When the band of the Si-H stretch of SiH bonded to three Ru (one mode per cell) at the reacting site before the step SiH2* → SiH* + H* (earlier: SiH4 dissociates at its bond to H, then the fragment gives H to the face) on bare (0001)-oriented Ru (supercell cross-section 1.0 nm²) is calculated with DFT (PBEsol) (remark: not checked against measurements; one H had left the Si atom beforehand, which the equation doesn't show), the infrared intensity (per cell, field normal to the surface) is 32 km/mol.